Calculated properties

## KLaZr2O6 (I-42m, No. 121), +1.5% biaxial strain in the (100) plane
PBEsol results
hole effective mass mh* harmonically averaged over directions: 1.323 m_0
total energy per atom referenced to zero strain: 5.372 meV/atom
mean in-plane stress σ∥ (positive = tensile): 4.237 GPa

## Si2CGe (P3m1), -1% biaxial strain in the (0001) plane
PBEsol results
electronic DOS in a window of about ±0.4 eV centered on the Fermi energy: 0.245 states/eV per atom
total energy per atom referenced to zero strain: 1.724 meV/atom
mean in-plane stress σ∥ (positive = tensile): -1.101 GPa

## KLiBr3 (R3c), on the lattice of KAgBr3
LAK results
calculated band gap: 0.00 eV

## HfTaNb2Si4 (Pmmm, No. 47), at 5 GPa
PBE results
electronic DOS in a window of about ±0.2 eV centered on the Fermi energy: 0.461 states/eV per atom

## Mn2ZrTiO6 (R3, No. 146)
MACE-MPA-0 (machine-learned potential) results
remark: without LO-TO splitting
highest Γ-point phonon frequency: 715 cm⁻¹

## MgZnO2 (P3m1, No. 156), P3m1 order with 50% unlike pairs
PBE+D3 results
remark: doubtful: it includes the strain energy of another functional's geometry
total energy with respect to the P3m1 configuration with 33% unlike-atom pairs: -2.397 meV/atom

## Au5CoSn6 (P-3m1, No. 164)
SevenNet-0 (machine-learned potential) results
bulk modulus B0: 77 GPa

## In3GaSe4 (P3m1, No. 156), +1% biaxial strain in the (0001) plane
PET-OMAD-S+D3(BJ) (machine-learned potential) results
total energy per atom referenced to zero strain: 1.435 meV/atom
mean in-plane stress σ∥ (positive = tensile): 0.847 GPa